Computed values

Cu2HfTe3 (No. 12), I at the Te position (I_Te), site multiplicity 4, Wyckoff letter i, coordinates 0.42, 0, 0.64
functional: hybrid DFT (HSE06)
donor level (1+/0) above Ev: 0.49 eV
donor ionization energy (1+/0): 0.06 eV

Ca2PdO4 (No. 55), O vacancy (V_O), 4g position (0.21, 0.05, 0), host decomposition products as atomic reservoirs
functional: r²SCAN with HSE06 band edges
remark: further charges may be stable
energy of defect formation with the Fermi level at the gap centre: 2.00 eV

Cd2Ge2As3P (C2), (11-1) surface, ending in CdAs over Ge, from the bulk band edges
functional: hybrid DFT (HSE06)
ionization energy: 5.15 eV

Ba4ErRu3O12(010) slab (No. 8), terminated by half a layer of O over half a layer of O and Ba4ErRu3O4
functional: DFT (r2SCAN)
surface energy γ: 1.30 J/m^2

SiO2 (I-42d), Al on Si's site
functional: r²SCAN with HSE06 band edges
remark: further charges may be stable
ZPL (e⁻ capture at q = 0): 4.73 eV
structural relaxation energy after a defect of charge 0 captures an electron: 1.53 eV
average phonon energy ⟨ħω⟩ for electron trapping at a defect of charge 0: 84 meV
lower-bound Huang-Rhys factor for capture of an electron by the defect with charge 0: 18.1
classical barrier for nonradiative electron capture in the 0 charge state: 1.68 eV
peak photon energy emitted if electron capture by the 0 charge state is radiative: 3.20 eV

Ga4As3N (No. 215), neutral As vacancy (V_As), μ_As at the As-rich limit
functional: DFT (r2SCAN)
defect formation energy: 2.36 eV

Nb5Ge3(001) slab (No. 140), terminated by 2 Nb over Ge
functional: DFT (r2SCAN)
work function: 3.71 eV

Cu3TaTe4 (P-43m), (110) surface, ending in half a plane of Cu2Te2 over CuTaTe2
functional: r²SCAN+rVV10
surface energy γ: 0.71 J/m^2

MgCu4Sn(110) slab (No. 216), terminated by half a layer of Cu over MgCu2Sn
functional: DFT (r2SCAN)
mean tensile surface stress (τ11 + τ22)/2: 0.9 N/m

Fe7Co (P4/mmm), (100) surface, ending in Fe3Co over 4 Fe
functional: DFT (r2SCAN)
work function: 4.89 eV

Ba3Au4Ga4(114) slab (No. 71), terminated by Au over Au and BaGa
functional: DFT (r2SCAN)
surface energy γ: 0.60 J/m^2

Ni2SbSe2 (No. 194)
functional: r²SCAN+rVV10
E_exfol: 33.0 meV Å⁻²
E_exf per atom: 80 meV atom⁻¹
monolayer density of states at the Fermi level: 0.38 per eV per atom
Φ_monolayer: 5.58 eV
overall nucleus-to-nucleus thickness of the 2D sheet: 4.90 Å